DFT results

According to HSE06-D3//r2SCAN+rVV10, SiH2(NEt2)2 adsorbed on dried amorphous SiO2, with strained, exposed Si and 1.4 free OH per nm² (coverage 0.69 per nm², intact) (remark: the same calculation in r2SCAN+rVV10 missed its lab check; one small patch, and a learned potential made the glass; the surface is metastable, as it has a lower form; at best metastable, as a reacted form is lower in r2SCAN+rVV10) has an E_slab+ads − E_slab − E_ads,free of -1.85 eV.

According to HSE06 on r2SCAN+rVV10 geometries, w-AlN with mutually compensating cation and nitrogen vacancies (2.08% and 2.08% of the respective sublattices) (stress-free, Al47N47 cell, uniform polarization reversal through the layered hexagonal structure) (remark: not checked against measurements) has a barrier height for polarization switching of 172.0 meV per formula unit.

At the r2SCAN level, cleavage fracture on a (111) plane decorated with Ni_Al substitutional defects in cubic Al (aluminum) (space group Fm-3m, No. 225) (3.63 Ni per nm² or 1 per 4 primitive cells of the plane, neutral cell, cut between atomic planes 2.30 Å apart) (remark: this method missed its lab check) shows a change in relaxed ideal work of fracture per Ni atom (energy at the new surface minus that in the bulk, negative if embrittling) of 0.16 eV and a relaxed (W_sep − W_sep,pure)/W_sep,pure of 4.9 %.

According to HSE06 (relaxed in HSE06), a-InGaZnO (In:Ga:Zn = 2:1:2) with one O atom replaced by N (at an O site originally bonded to Zn at 1.93 Å, Zn at 1.93 Å, In at 2.16 Å, In at 2.22 Å) (remark: a learned potential made the glass; not checked against measurements, and a related check on crystals missed; one site in one model) has a reaction energy ΔE for V_O (charge 0) + ½N2 → filled site (charge -1) with E_F at the conduction band minimum (negative if favourable) of 0.05 eV and a reaction energy ΔE for V_O (charge +2) + ½N2 → filled site (charge -1) with E_F at the conduction band minimum (negative if favourable) of -0.24 eV.

According to detailed balance with unit sticking on rev-vdW-DF2, BH2OC(CH3)(CHC(CH3)(O))/Ir(211) (remark: this method missed its lab check on binding energies; a bond is so stretched that an adsorbate may be little more than its pieces; some starts fell apart, so it may be short-lived) has a common logarithm of the desorption rate coefficient k_des in s⁻¹ at 200 °C of -10.6, a common logarithm of the desorption rate coefficient k_des in s⁻¹ at 300 °C of -5.6 and a common logarithm of the desorption rate coefficient k_des in s⁻¹ at 400 °C of -2.1.

At the r2SCAN+rVV10 level, YCp3 adsorbed on bare Cu(111) (coverage 1.14 per nm², intact) shows an energy cost of deforming the surface to its adsorbed geometry of 0.03 eV, an adsorbate distortion energy of 0.03 eV, an adsorbate-surface interaction energy E_int at the adsorbed geometry of -1.08 eV and an adsorption energy contribution from nonlocal vdW correlation of -0.71 eV.

According to a mean-field microkinetic model on optB88-vdW//rev-vdW-DF2 (worse than guessing on published processes), thermal ALD of IrAl on Al/Ir-terminated IrAl(110) from Ir(C2H4)2Cp, then AlI3, then H2 (doses: 10 Pa for 2 s then 100 Pa for 10 s then 100 Pa for 10 s, with 5 s purges) (remark: this model missed its lab check; the model has no sink for the precursor's carbon, so any that stays limits growth; no growth of IrAl, with solid C favoured; that may be false, as this functional puts deposition too far uphill; not yet steady) has a net Al loading per cycle at T = 100 °C of 0.00 atoms/nm² and a net Ir loading per cycle at T = 100 °C of 0.00 atoms/nm².

According to HSE06, V_O in α-beryllium oxide (charge +2) (remark: a lower structure may have been missed; this charge state may not be the stable one) has a distance of the 3 nearest-neighbour Be atoms from the vacant lattice site of 2.03 Å and a distance of the 4th nearest beryllium atom from the vacant lattice site of 2.21 Å.

According to rev-vdW-DF2, CH3CH2CH2 on Si-terminated Mo3Si(110) has an adsorbate net charge from Bader charge analysis of -0.59 e, a ΔΦ (after minus before adsorption) at one adsorbate per 1.35 nm² of -0.31 eV and a wavenumber of the stiffest harmonic adsorbate mode of 3016 cm^-1.

According to r2SCAN+rVV10, a freestanding (111)-oriented HfO2 thin film 5 cation layers thick, cut from the ferroelectric orthorhombic Pca2_1 phase (polar axis c, in-plane lattice relaxed, with areas as cut, with 1 × (OH⁻ added on the positive face and H⁺ added on the negative face) per 45 Å² cell) (remark: not checked against measurements) has an effective coordination number in cation layer 1, counted from the positively polarized surface of 6.2, an effective coordination number in cation layer 2, counted from the positively polarized surface of 6.8, an effective coordination number in cation layer 3, counted from the positively polarized surface of 6.8, an effective coordination number in cation layer 4, counted from the positively polarized surface of 6.8 and an effective coordination number in cation layer 5, counted from the positively polarized surface of 5.9.

According to HSE06, a ruthenium dopant on an yttrium site in rhombohedral yttrium oxyfluoride (with the pure elements as reservoirs) (remark: a hybrid suits this metal reservoir poorly; not checked against measurements) has a formation energy at the VBM for charge state -1 of 12.90 eV, a formation energy at the VBM for charge state -2 of 17.43 eV and a formation energy at the VBM for charge state -3 of 22.87 eV.

At the BEEF-vdW on rescaled rev-vdW-DF2 geometries level, S in place of one Ir atom 0.6 Å below the Si-terminated IrSi(011) surface (axes b < a < c, S relaxes off the site) (remark: the same calculation in rev-vdW-DF2 missed its lab check on pure metals; reference state: a whole plane shifted sideways, so it may depend on the slab's size) shows a ΔE_seg (this site minus the equivalent site at 3.5 Å depth) of -1.82 eV.

At the rev-vdW-DF2//r2SCAN+rVV10 level, the etch step SF6(g) → F (on 1 Pd) + F (on 3 Pd) + SF4 (on 1 Pd), where the SF4 is held only through its F, with no bond from its S to the surface (SF6 breaking its S-F bond) on clean Pd(111) (1.05 nm² cell) (remark: not checked against measurements; its electronic state is in doubt) shows an E(TS) − E(adsorbed state) of 0.55 eV, an E_TS relative to the separated reactants of 0.37 eV, a reverse barrier of 1.10 eV and an overall barrier (largest rise from any state to a later one) of 0.55 eV.

At the DD-PBE0 level, a-InGaZnO (In:Ga:Zn = 2:3:1) with one O atom replaced by F (at an O site originally bonded to Ga at 1.83 Å, In at 2.01 Å, In at 2.33 Å, Fermi level at the conduction band minimum, against ½F2 and ½O2) (remark: a learned potential made the glass; not checked against measurements; one site in one model; the ion has left its site, so it's more like an interstitial near a neutral vacancy) shows a ΔE_f (charge -1) of -1.03 eV.

At the LAK on r2SCAN geometries level, a Ga atom (bonded to 4 O; 2.48 Å from the defect) at interstitial H (charge -1; as a hydroxyl; nearest metals Zn at 2.4 Å, Zn at 2.4 Å, Ga at 2.5 Å, Zn at 2.6 Å and Ga at 2.8 Å) in amorphous mixed oxide of indium, gallium and zinc in the atomic proportions 4:2:3 (remark: such values missed their lab check; a learned potential made the glass; it may ionize in a larger cell; metals trap two of the electrons, and in HSE06 such forms are almost never as stable as charge +1) shows a ⁷¹Ga quadrupolar coupling constant C_Q of -14.8 MHz.

At the DD-RSH-CAM level, a tantalum dopant on an yttrium site in monoclinic Al3YN4 (space group Cm, No. 8) (an ordered alloy) shows a zero-phonon line (ZPL) for hole capture at q = +1 of 3.36 eV, a d_FC (hole capture, initial charge state +1) of 0.93 eV, a mean energy of the phonons coupled to hole capture by a centre of charge +1 of 70 meV, a Huang–Rhys factor S (lower bound, hole capture, q = +1) of 13.2, a classical NMP hole-capture barrier (initial charge state +1) of 1.58 eV and a luminescence band maximum for radiative capture of a hole by the defect with charge +1 of 2.43 eV.

According to scalar-relativistic MP2, an isolated pair of neutral Nb and W atoms (lowest electronic state found, classical scattering by the repulsive part of the potential, by centre-of-mass energy) (remark: not checked against measurements; far from CCSD(T), as second order isn't enough) has a diffusion cross section at 100 eV of 4.60 Å², a diffusion cross section at 300 eV of 3.17 Å², a diffusion cross section at 1000 eV of 1.89 Å² and a diffusion cross section at 3000 eV of 1.06 Å².

According to DD-RSH-CAM, a phosphorus dopant on a tellurium site in alpha-tellurium dioxide has a nearest-neighbour P–O distance, charge state +1 of 1.50 Å, a P off-site displacement, q = +1 of 0.53 Å, a nearest-neighbour P–O distance, charge state 0 of 1.46 Å, a P off-site displacement, q = 0 of 0.61 Å, a nearest-neighbour P–O distance, charge state -1 of 1.45 Å and a P off-site displacement, q = -1 of 0.66 Å.

At the transition-state theory on HSE06-D3(BJ)//r2SCAN+rVV10 level, the ligand transfer F* + Hacac → acac* + HF, which hands acac to a top Sc atom (originally bonded to 5 F) on ScF3(100) at its fivefold site (1.62 nm² cell) (remark: r2SCAN+rVV10 missed its lab check on barriers; a higher saddle may lie on the way; a lower path may exist; the products lie above the transition state) shows a log10 of the first-order rate constant in s⁻¹ for reaction of the adsorbed reactant at 150 °C of 0.6, a log10 of the first-order rate constant in s⁻¹ for reaction of the adsorbed reactant at 250 °C of 2.8 and a log10 of the first-order rate constant in s⁻¹ for reaction of the adsorbed reactant at 350 °C of 4.3.

At the PBEsol ΔSCF on r2SCAN+rVV10 geometries level, a P atom (bonded to 2 Ru and 2 Al of the surface) of reacted PCl3 (split into P (on Al and Ru) and 3 × Cl (on Al and Ru)) on clean (110)-oriented RuAl surface (coverage 1.00 per nm²) (remark: not checked against measurements; other products may be lower) shows a XPS chemical shift of P 2p3/2 vs. P bonded to 3 Cl in PCl3(g) (adsorbate-free surface work function added) of -6.21 eV.

According to transition-state theory on rev-vdW-DF2//r2SCAN+rVV10, the reaction Mo(MeCp)(CO)2(NO) → Mo(MeCp)(CO)(NO)* + CO (Mo(MeCp)(CO)2(NO) = dicarbonyl(methylcyclopentadienyl)(nitrosyl)molybdenum) at a full inhibitor layer of acetic acid (bound by AcOH + NH2* → C2H3O2* + NH3; 4.3 per nm²), less one molecule per cell, on non-crystalline Si3N4 with 4.3 surface NH2 and 4.3 surface NH per square nanometer (1.16 nm² cell, gas at 10 Pa) (remark: not checked against measurements; its edge-sharing tetrahedra may be unusually reactive; one patch of a glass that a learned potential made; the slab has a lower form; with estimated vibrations) has a log10 of the site-normalized net reaction rate in s⁻¹ at 150 °C, with competing channels neglected of -16.5, a log10 of the site-normalized net reaction rate in s⁻¹ at 250 °C, with competing channels neglected of -13.7 and a log10 of the site-normalized net reaction rate in s⁻¹ at 350 °C, with competing channels neglected of -11.8.

At the PBEsol ΔSCF on r2SCAN+rVV10 geometries level, a C atom (bonded to 3 H and C; C-C 1.51 Å; one of 2 alike) of gaseous bis(N,N'-diisopropylacetamidinato)magnesium (Mg(iPr-amd)2) (isolated molecule) (remark: its lab check passed, but lacked some of these elements) shows a C 1s XPS binding energy on the vacuum scale with single-line experimental calibration of 290.46 eV and a C 1s binding energy shift relative to C bonded to 4 H in gas-phase CH4 of -0.38 eV.

At the r2SCAN level, the Cu impurity at the Mo(110)/bcc-Ta(110) coincidence-site-lattice interface (substituting on the most compressed Mo site, one solute atom per 0.63 nm², matched at 9:8 surface cells, rotated by 19.5°, Ta strained by 1.1% and 1.1%) (remark: not checked against measurements; an idealized interface, with no sites tried inside the Ta; an atom of the conductor has entered the other material) shows a ΔE_seg (bulk Mo substitutional reference, negative = exothermic segregation) of 0.21 eV.

At the r2SCAN + dilute-defect thermodynamics level, cubic LuAl3 (space group Pm-3m, No. 221) (0.2 at.% excess Al) (remark: this method missed its lab check on diffusion in compounds) shows an effective diffusion activation energy at 300 °C, Al-site vacancy mechanism, E_f + E_m of 2.67 eV, an effective activation energy for diffusion via the Lu antisite-vacancy pair at 300 °C (formation + migration) of 6.69 eV and an E_a = E_f + E_m for diffusion by the Al interstitial mechanism at 300 °C, effective value of 1.71 eV.

According to HISS, Ga-site Ge with added H close to the a-HfO2/a-InGa3Zn2O8 interface (3.3 Å into the amorphous InGa3Zn2O8 from interface 1) (remark: one site in one model; shallow levels aren't counted; includes a wider rearrangement of the stack) has a charge state stable throughout the band gap of amorphous InGa3Zn2O8 of 2 e.

According to r2SCAN+rVV10, the reaction Ti-O + H2O → Ti-OH + H-O of one molecule with one Ti-O bond in amorphous TiSi2O6 (at one 1.79 Å bond picked as typical, with the attacked Ti bonded to 4 O, and the leaving O to 1 Si and 1 Ti at an angle of 165° to the bond, before the molecule comes) (remark: a learned potential made the glass) has an atoms-in-molecules (AIM) charge on the Ti undergoing attack of 2.28 e and a partial charge (Bader) on the leaving O of -1.39 e.

According to HSE06 on r2SCAN geometries, an O atom (bonded to 2 Ga and 1 Zn at 1.86 to 2.02 Å) in amorphous InGaZnO4 of low density (5.24 g/cm³) (defect-free, quenched sample 4) (remark: such values missed their lab check; a learned potential made the glass) has a C_Q(¹⁷O) of 5.23 MHz.

At the PBEsol level, GaN (wurtzite), Gd content 41.7% of cation sites (stress-free, one quasi-random Ga28Gd20N48 cell, single domain) (remark: the same calculation in r2SCAN+rVV10 missed its lab check) shows a piezoelectric modulus d33 of 19.7 pm/V, a piezoelectric modulus d31 of -9.0 pm/V, a piezoelectric modulus d15 of -7.2 pm/V and a d33,f of a substrate-clamped film along the c axis of 8.97 pm/V.

At the DD-PBE0 level, Cl_i in a-In-Ga-O (In:Ga = 2:1) (at a site where it rests at charge -1 as a chloride ion, with Cl bonded to In at 2.61 Å, In at 2.61 Å, In at 2.89 Å, Fermi level at the conduction band minimum, against ½Cl2) (remark: a learned potential made the glass; not checked against measurements; one site in one model) shows a ΔE_f (charge -1) of -0.42 eV.

At the r2SCAN level, a-InGaZnO (In:Ga:Zn = 1:3:2) with one O atom replaced by F (charge +1, as a fluoride ion, with F bonded to In at 2.10 Å, In at 2.12 Å) (remark: a learned potential made the glass) shows a wavenumber of the highest harmonic normal mode of the defect in a frozen host of 453 cm^-1 and a Bader partial charge on that fluorine of -0.78 e.

According to HSE06-D3(BJ)//r2SCAN+rVV10, the reaction SbH3(g) → SbH2* + H* (dissociative adsorption) at the two atoms of one dimer (bare Si and bare Si) on otherwise chlorine-covered, 2×1-reconstructed (001) surface of silicon (2.36 nm² cell) (remark: r2SCAN+rVV10 missed its lab check on barriers) has an E_act (adsorbed reactants → TS) of 0.49 eV, an energy of the transition state with respect to the infinitely separated reactants of -0.89 eV and a reverse barrier of 2.08 eV.

According to rev-vdW-DF2, CH(ads) on Si-terminated WSi2(112), tetragonal phase (remark: the surface itself rearranges) has an adsorbate net charge from Bader charge analysis of -1.68 e, a ΔΦ (after minus before adsorption) at one adsorbate per 1.24 nm² of -0.15 eV and a wavenumber of the stiffest harmonic adsorbate mode of 3049 cm^-1.